PBEsol ΔSCF on r²SCAN+rVV10 geometries predicts that a surface Ir atom (bonded to 9 Ir, and to Cl of the adsorbate; 1.2 Å below the adsorbate-free surface's top heavy atom; one of 2 alike) beside intact adsorbed TaCl5 on Ir(111)-(2×2)-O (θ = 1/4, fcc sites) (coverage 0.98 per nm²) (remark: its lab check passed, but had no case like this; at best metastable, as a reacted form is lower; a bond of the surface opens) has an Ir 4f7/2 core-level binding energy relative to E_F (calibrated against one experimental peak) of 60.51 eV and an Ir 4f7/2 binding energy shift relative to the substrate peak of -0.29 eV.